Calculated properties

Formula; System; Functional; Remark; Result
the reaction cyclo[C(C(CH3)2)CHCHC(CH3)CHCH]* + O* → cyclo[C(C(CH2)(CH3))CHCHC(CH3)CHCH]* + OH* on Ru(0001); -; harmonic transition-state theory on optB88-vdW//rev-vdW-DF2; the same calculation in rev-vdW-DF2 missed its lab check on barriers; "log10 of the forward rate constant in s⁻¹ (200 °C, per site at unit coverages) -2.8; log10 of the forward rate constant in s⁻¹ (300 °C, per site at unit coverages) -0.1; log10 of the forward rate constant in s⁻¹ (400 °C, per site at unit coverages) 1.8; log10 of the backward rate constant in s⁻¹ (300 °C, per site at unit coverages) 2.4"
reaction Mo((CH3)3CN)2(N(CH3)2)2* → Mo((CH3)3CN)(N(CH3)2)2* + (CH3)3CN* on Mo(110) precovered with 9.1 O per nm²; slab cell with a surface area of 1.75 nm²; harmonic transition-state theory on optB88-vdW//rev-vdW-DF2; "the same calculation in rev-vdW-DF2 missed its lab check on clean surfaces' barriers; the layer rearranges into a higher form than its reference, and a lower one may exist"; "log10 of the forward rate constant in s⁻¹ (200 °C) 9.1; log10 of the forward rate constant in s⁻¹ (300 °C) 9.8; log10 of the forward rate constant in s⁻¹ (400 °C) 10.3"